{"compound": "BiErBa2O6", "space_group": "Fm-3m, No. 225", "method": "MACE-MPA-0 (machine-learned potential)", "volume [Å³ per atom]": 16}
{"compound": "Na4BaBi2", "space_group": "R-3m", "method": "SG4", "volume [Å³ per atom]": 32}
{"compound": "L1₂-ordered AgPd3", "system": "-1.5% biaxial strain in the (001) plane", "method": "hybrid DFT (HSE06)", "volume [Å³ per atom]": 15}
{"compound": "MgGe2O5", "space_group": "Cmcm, No. 63", "method": "MACE-MPA-0 (machine-learned potential)", "volume [Å³ per atom]": 11}